Simulation summary

[PBE0-D3(BJ) on r2SCAN+rVV10 geometries] Si44N62H26 supercell representing amorphous SiN:H with 20 at% H, reaction Si-N + CH3OH → Si-OCH3 + H-N of one molecule with one Si-N bond, at one 1.79 Å bond picked for a low transition state and for a low product, with the attacked Si bonded to 1 H and 3 N, and the leaving N to 1 H and 2 Si at angles of 109° and 136° to the bond (remark: not checked against measurements; the glass is a bond-switching model; includes a lasting rearrangement of the glass): pre-reaction complex (PRC) formation energy from the free gas molecule and the empty glass host = 0.06 eV
[PBE0-D3(BJ) on r2SCAN+rVV10 geometries] amorphous Si36N22C28H54 (SiCN:H, [H] = 39 at.%), reaction Si-C + H2O → Si-OH + H-C of one molecule with one Si-C bond, at one 1.85 Å bond picked as typical, with the attacked Si bonded to 1 H, 1 N and 2 C, and the leaving C to 1 H and 3 Si at angles of 106°, 110° and 116° to the bond (remark: not checked against measurements; the glass is a bond-switching model): pre-reaction complex (PRC) formation energy from the free gas molecule and the empty glass host = -0.64 eV
[rev-vdW-DF2 on r2SCAN+rVV10 geometries] silicon-rich hydrogenated amorphous silicon nitride (SiN:H) with 13% H (modelled as Si52N56H16), reaction Si-H + HF → Si-F + H2 of one molecule with one Si-H bond, at one 1.47 Å bond picked as typical, with the attacked Si bonded to 1 H and 3 N, and the leaving H to 1 Si (remark: not checked against measurements; the glass is a bond-switching model): pre-reaction complex (PRC) formation energy from the free gas molecule and the empty glass host = 0.31 eV
[rev-vdW-DF2 on r2SCAN+rVV10 geometries] amorphous Zr2Al2O7 network, reaction Al-O + NH3 → Al-NH2 + H-O of one molecule with one Al-O bond, at one 1.85 Å bond picked for a low transition state, with the attacked Al bonded to 5 O, and the leaving O to 1 Al and 3 Zr at angles of 91°, 101° and 110° to the bond (remark: not checked against measurements; a learned potential made the glass; the search is unsure in glasses with a metal): pre-reaction complex (PRC) formation energy from the free gas molecule and the empty glass host = -0.12 eV
[rev-vdW-DF2 on r2SCAN+rVV10 geometries] organosilicate glass (SiCOH) with two methyl groups to three Si (modelled as Si27C18O45H54), reaction Si-O + HBr → Si-Br + H-O of one molecule with one Si-O bond, at one 1.64 Å bond picked for a low product, with the attacked Si bonded to 3 O and 1 C, and the leaving O to 2 Si at an angle of 134° to the bond (remark: not checked against measurements; the glass is a bond-switching model): pre-reaction complex (PRC) formation energy from the free gas molecule and the empty glass host = -0.07 eV
[r2SCAN+rVV10] amorphous SiO2, reaction Si-O + HCl → Si-Cl + H-O of one molecule with one Si-O bond, at one 1.62 Å bond picked as typical, with the attacked Si bonded to 4 O, and the leaving O to 2 Si at an angle of 142° to the bond (remark: not checked against measurements; a learned potential made the glass): pre-reaction complex (PRC) formation energy from the free gas molecule and the empty glass host = -0.37 eV
[rev-vdW-DF2 on r2SCAN+rVV10 geometries] hydrogenated amorphous silicon carbide (SiC:H) with 42% H (modelled as Si40C44H60), reaction Si-H + HF → Si-F + H2 of one molecule with one Si-H bond, at one 1.49 Å bond picked for a low transition state, with the attacked Si bonded to H at 1.49, C at 1.85, C at 1.93 and C at 1.97 Å, and the leaving H to 1 Si (remark: not checked against measurements; the glass is a bond-switching model): pre-reaction complex (PRC) formation energy from the free gas molecule and the empty glass host = -0.27 eV
[r2SCAN on r2SCAN+rVV10 geometries] Si42C10O64 model of amorphous silicon oxycarbide containing 9 at.% carbon and no hydrogen, reaction Si-O + H2O → Si-OH + H-O of one molecule with one Si-O bond, at one 1.63 Å bond picked as typical, with the attacked Si bonded to 3 O and 1 C, and the leaving O to 2 Si at an angle of 139° to the bond (remark: not checked against measurements; the glass is a bond-switching model; other bonds change too): pre-reaction complex (PRC) formation energy from the free gas molecule and the empty glass host = 0.68 eV
[PBE0-D3(BJ) on r2SCAN+rVV10 geometries] amorphous ZrO2 network, reaction Zr-O + H2O → Zr-OH + H-O of one molecule with one Zr-O bond, at one 1.96 Å bond picked for a low product, with the attacked Zr bonded to 6 O, and the leaving O to 2 Zr at an angle of 146° to the bond (remark: not checked against measurements; a learned potential made the glass; other bonds change too; the search is unsure in glasses with a metal): pre-reaction complex (PRC) formation energy from the free gas molecule and the empty glass host = -0.66 eV
[r2SCAN+rVV10] SiBCN glass (H atomic fraction 8%, model stoichiometry Si28B24N54C8H10), reaction Si-C + H2O → Si-OH + H-C of one molecule with one Si-C bond, at one 1.81 Å bond picked as typical, with the attacked Si bonded to 2 N and 2 C, and the leaving C to 2 B and 2 Si at angles of 81°, 104° and 132° to the bond (remark: not checked against measurements; the glass is a bond-switching model; this glass's gap and easiest reactions may be those of defects): pre-reaction complex (PRC) formation energy from the free gas molecule and the empty glass host = -0.73 eV
[r2SCAN on r2SCAN+rVV10 geometries] amorphous AlN network, reaction Al-N + NH3 → Al-NH2 + H-N of one molecule with one Al-N bond, at one 2.06 Å bond picked for a low transition state, with the attacked Al bonded to 5 N, and the leaving N to 4 Al at angles of 99°, 116° and 137° to the bond (remark: not checked against measurements; a learned potential made the glass; other bonds change too; the search is unsure in glasses with a metal): pre-reaction complex (PRC) formation energy from the free gas molecule and the empty glass host = 0.88 eV
[r2SCAN on r2SCAN+rVV10 geometries] amorphous Si44O66 (SiOₓ, x = 1.5), reaction Si-Si + H2O → Si-OH + H-Si of one molecule with one Si-Si bond, at one 2.42 Å bond picked for a low transition state and for a low product, with the attacked Si bonded to 2 O and 2 Si, and the leaving Si to 2 O and 2 Si at angles of 102°, 111° and 117° to the bond (remark: not checked against measurements; the glass is a bond-switching model): pre-reaction complex (PRC) formation energy from the free gas molecule and the empty glass host = -0.17 eV
[r2SCAN+rVV10] amorphous Si3N4 network, reaction Si-N + NH3 → Si-NH2 + H-N of one molecule with one Si-N bond, at one 1.84 Å bond picked as typical, with the attacked Si bonded to 4 N, and the leaving N to 3 Si at angles of 102° and 118° to the bond (remark: not checked against measurements; a learned potential made the glass; other bonds change too; the molecule is no longer intact at the start): pre-reaction complex (PRC) formation energy from the free gas molecule and the empty glass host = 1.81 eV
[rev-vdW-DF2 on r2SCAN+rVV10 geometries] amorphous MgSiO3, reaction Si-O + NH3 → Si-NH2 + H-O of one molecule with one Si-O bond, at one 1.63 Å bond picked as typical, with the attacked Si bonded to 4 O, and the leaving O to 2 Si at an angle of 125° to the bond (remark: not checked against measurements; a learned potential made the glass; other bonds change too; the search is unsure in glasses with a metal): pre-reaction complex (PRC) formation energy from the free gas molecule and the empty glass host = -0.89 eV
[r2SCAN on r2SCAN+rVV10 geometries] amorphous SiO2 with one OH group to six Si (modelled as Si36O75H6), reaction Si-O + HF → Si-F + H-O of one molecule with one Si-O bond, at one 1.61 Å bond picked for a low transition state, with the attacked Si bonded to 4 O, and the leaving O to 2 Si at an angle of 130° to the bond (remark: not checked against measurements; the glass is a bond-switching model): pre-reaction complex (PRC) formation energy from the free gas molecule and the empty glass host = -0.39 eV
[rev-vdW-DF2 on r2SCAN+rVV10 geometries] amorphous Al2SiO5 network, reaction Si-O + H2O → Si-OH + H-O of one molecule with one Si-O bond, at one 1.61 Å bond picked as typical, with the attacked Si bonded to 4 O, and the leaving O to 2 Si at an angle of 144° to the bond (remark: not checked against measurements; a learned potential made the glass; other bonds change too; the search is unsure in glasses with a metal): pre-reaction complex (PRC) formation energy from the free gas molecule and the empty glass host = -1.28 eV
[r2SCAN on r2SCAN+rVV10 geometries] Si32C16O48H32 model of organosilicate glass (SiCOH) in which one bridge in four is CH2, reaction Si-C + H2 → Si-H + H-C of one molecule with one Si-C bond, at one 1.86 Å bond picked as typical, with the attacked Si bonded to 2 O and 2 C, and the leaving C to 2 H and 2 Si at angles of 107°, 110° and 115° to the bond (remark: not checked against measurements; the glass is a bond-switching model): pre-reaction complex (PRC) formation energy from the free gas molecule and the empty glass host = 0.04 eV
[r2SCAN on r2SCAN+rVV10 geometries] amorphous Si46N32C26H28 (SiCN:H, [H] = 21 at.%), reaction Si-C + HF → Si-F + H-C of one molecule with one Si-C bond, at one 1.91 Å bond picked as typical, with the attacked Si bonded to 2 N and 2 C, and the leaving C to 4 Si at angles of 98°, 118° and 137° to the bond (remark: not checked against measurements; the glass is a bond-switching model; this glass's gap and easiest reactions may be those of defects): pre-reaction complex (PRC) formation energy from the free gas molecule and the empty glass host = 0.37 eV
[r2SCAN+rVV10] amorphous Hf2Si2O5N2 network, reaction Si-O + HF → Si-F + H-O of one molecule with one Si-O bond, at one 1.6 Å bond picked for a low transition state, with the attacked Si bonded to 3 O and 1 N, and the leaving O to 1 Si and 1 Hf at an angle of 137° to the bond (remark: not checked against measurements; a learned potential made the glass; other bonds change too; the search is unsure in glasses with a metal): pre-reaction complex (PRC) formation energy from the free gas molecule and the empty glass host = -0.59 eV
[r2SCAN on r2SCAN+rVV10 geometries] organosilicate glass (SiCOH) with CH3/Si = 1/3 (Si30C10O55H30 model), reaction Si-CH3 + HF → Si-F + CH4 of one molecule with one Si-CH3 bond, at one 1.83 Å bond picked as typical, with the attacked Si bonded to 3 O and 1 C, and the leaving C to 3 H and 1 Si at angles of 110°, 111° and 112° to the bond (remark: not checked against measurements; the glass is a bond-switching model): pre-reaction complex (PRC) formation energy from the free gas molecule and the empty glass host = -0.35 eV
[PBE0-D3(BJ) on r2SCAN+rVV10 geometries] amorphous Si28B6P4O75 (BPSG, 3 B : 2 P : 14 Si), reaction P-O + HF → P-F + H-O of one molecule with one P-O bond, at one 1.57 Å bond picked as typical, with the attacked P bonded to 4 O, and the leaving O to 1 P and 1 Si at an angle of 134° to the bond (remark: not checked against measurements; the glass is a bond-switching model): pre-reaction complex (PRC) formation energy from the free gas molecule and the empty glass host = -0.52 eV
[r2SCAN on r2SCAN+rVV10 geometries] amorphous SiOCN with 11% H (modelled as Si40O40N18C10H14), reaction Si-O + H2O → Si-OH + H-O of one molecule with one Si-O bond, at one 1.67 Å bond picked for a low product, with the attacked Si bonded to 3 O and 1 C, and the leaving O to 2 Si at an angle of 172° to the bond (remark: not checked against measurements; the glass is a bond-switching model): pre-reaction complex (PRC) formation energy from the free gas molecule and the empty glass host = -0.43 eV
[r2SCAN on r2SCAN+rVV10 geometries] amorphous Si36F8O68 representing fluorosilicate glass (SiOF) with 7 at.% F, reaction Si-F + HCl → Si-Cl + HF of one molecule with one Si-F bond, at one 1.58 Å bond picked for a low transition state, with the attacked Si bonded to F at 1.58, O at 1.61, O at 1.61 and O at 1.61 Å, and the leaving F to 1 Si (remark: not checked against measurements; the glass is a bond-switching model): pre-reaction complex (PRC) formation energy from the free gas molecule and the empty glass host = -0.17 eV
[r2SCAN+rVV10] amorphous Al2O3, reaction Al-O + CH3OH → Al-OCH3 + H-O of one molecule with one Al-O bond, at one 1.73 Å bond picked for a low transition state, with the attacked Al bonded to 4 O, and the leaving O to 3 Al at angles of 127° and 134° to the bond (remark: not checked against measurements; a learned potential made the glass; other bonds change too; the search is unsure in glasses with a metal; includes a lasting rearrangement of the glass): pre-reaction complex (PRC) formation energy from the free gas molecule and the empty glass host = 0.82 eV
[r2SCAN+rVV10] amorphous HfO2 network, reaction Hf-O + CH3OH → Hf-OCH3 + H-O of one molecule with one Hf-O bond, at one 2.2 Å bond picked as typical, with the attacked Hf bonded to 8 O, and the leaving O to 3 Hf at angles of 103° and 144° to the bond (remark: not checked against measurements; a learned potential made the glass; other bonds change too; the search is unsure in glasses with a metal): pre-reaction complex (PRC) formation energy from the free gas molecule and the empty glass host = 2.22 eV
[PBE0-D3(BJ) on r2SCAN+rVV10 geometries] amorphous ZrSiO4 network, reaction Si-O + H2O → Si-OH + H-O of one molecule with one Si-O bond, at one 1.67 Å bond picked for a low transition state, with the attacked Si bonded to 4 O, and the leaving O to 1 Si and 2 Zr at angles of 98° and 105° to the bond (remark: not checked against measurements; a learned potential made the glass; other bonds change too; the search is unsure in glasses with a metal): pre-reaction complex (PRC) formation energy from the free gas molecule and the empty glass host = -0.66 eV
[rev-vdW-DF2 on r2SCAN+rVV10 geometries] borosilicate glass with four B to 15 Si (modelled as Si30B8O72), reaction Si-O + HF → Si-F + H-O of one molecule with one Si-O bond, at one 1.63 Å bond picked as typical, with the attacked Si bonded to 4 O, and the leaving O to 2 Si at an angle of 124° to the bond (remark: not checked against measurements; the glass is a bond-switching model): pre-reaction complex (PRC) formation energy from the free gas molecule and the empty glass host = -0.38 eV
[rev-vdW-DF2 on r2SCAN+rVV10 geometries] amorphous Si40O70 (SiOₓ, x = 1.75), reaction Si-O + HF → Si-F + H-O of one molecule with one Si-O bond, at one 1.63 Å bond picked for a low transition state, with the attacked Si bonded to 4 O, and the leaving O to 2 Si at an angle of 119° to the bond (remark: not checked against measurements; the glass is a bond-switching model): pre-reaction complex (PRC) formation energy from the free gas molecule and the empty glass host = -0.24 eV
[r2SCAN on r2SCAN+rVV10 geometries] PSG with a 1:8 P:Si atomic ratio (modeled as Si32P4O74), reaction Si-O + HCl → Si-Cl + H-O of one molecule with one Si-O bond, at one 1.62 Å bond picked as typical, with the attacked Si bonded to 4 O, and the leaving O to 2 Si at an angle of 141° to the bond (remark: not checked against measurements; the glass is a bond-switching model): pre-reaction complex (PRC) formation energy from the free gas molecule and the empty glass host = 0.39 eV
[rev-vdW-DF2 on r2SCAN+rVV10 geometries] amorphous H12Si108 (a-Si:H, 10 at.% H), reaction Si-H + HF → Si-F + H2 of one molecule with one Si-H bond, at one 1.5 Å bond picked as typical, with the attacked Si bonded to H at 1.50, Si at 2.30, Si at 2.30 and Si at 2.36 Å, and the leaving H to 1 Si (remark: not checked against measurements; a learned potential made the glass; some cells of the glass have a lower form): pre-reaction complex (PRC) formation energy from the free gas molecule and the empty glass host = -0.40 eV
[rev-vdW-DF2 on r2SCAN+rVV10 geometries] amorphous Y2Si2O7 network, reaction Si-O + H2O → Si-OH + H-O of one molecule with one Si-O bond, at one 1.62 Å bond picked for a low transition state, with the attacked Si bonded to 4 O, and the leaving O to 1 Si and 2 Y at angles of 94° and 126° to the bond (remark: not checked against measurements; a learned potential made the glass; other bonds change too; the search is unsure in glasses with a metal): pre-reaction complex (PRC) formation energy from the free gas molecule and the empty glass host = -0.91 eV
[rev-vdW-DF2 on r2SCAN+rVV10 geometries] amorphous Ta2O5 network, reaction Ta-O + NH3 → Ta-NH2 + H-O of one molecule with one Ta-O bond, at one 2.04 Å bond picked for a low transition state, with the attacked Ta bonded to 6 O, and the leaving O to 2 Ta at an angle of 110° to the bond (remark: not checked against measurements; a learned potential made the glass; other bonds change too; the search is unsure in glasses with a metal): pre-reaction complex (PRC) formation energy from the free gas molecule and the empty glass host = -0.44 eV